Calculated properties

Formula & Space group & Method & Lowest zone-centre optic mode frequency (negative when imaginary) [1/cm] \\
\hline
tetragonal InLiO & P4/mmm, No. 123 & PBEsol & 82.23 \\
orthorhombic Ta2WMoC4 & Amm2, No. 38 & PET-OMat-S (machine-learned potential) & 143.2 \\